Computed values

According to HSE06, ordered In₀.₅Al₀.₂₅Ga₀.₂₅As₀.₅Sb₀.₅ [Pm, monoclinic] ((001)-plane biaxial strain: -3%) has a computed bandgap energy of 0.35 eV.